First-principles data

With PET-OMat-S (machine-learned potential), we obtain for ordered Al0.5In0.375Ga0.125 (P4/mmm, no. 123) (remark: doubtful: it relaxed to a cell whose proportions differ from the given one's by over 8%) a K_0 of 51 GPa. With LDA, we obtain for wurtzite ZnO (P63mc, no. 186) a calculated direct band gap of 0.787 eV. In the lab, it shows a band gap of 3.37 eV (300 K). Calculations on SnPb3STe3 (R3m, no. 160) with PET-MAD-S 1.6 (machine-learned potential) yield an average volume per atom of 32.3 Å³ per atom. With HSE06, we obtain for ordered Sc0.25In0.25Al0.5N (C2/m, no. 12) (+1.6% biaxial strain in (100), no Poisson relaxation) a calculated VBM–CBM gap of 3.14 eV.